Simulation summary

When an O atom (bonded to 2 In and 2 Ga; 3.33 Å from the defect) at an O vacancy holding one H (charge +1; as H on metal; the missing O was bonded to 2 In and 1 Zn; nearest metals Zn at 1.9 Å, In at 2.1 Å, In at 2.3 Å, Ga at 3.2 Å and Ga at 3.3 Å) in amorphous InGaZnO4 quenched at 270 K/ps is calculated with LAK on r2SCAN geometries (remark: such values missed their lab check; a learned potential made the glass), the electric quadrupole coupling constant C_Q of the O-17 nucleus is 3.05 MHz.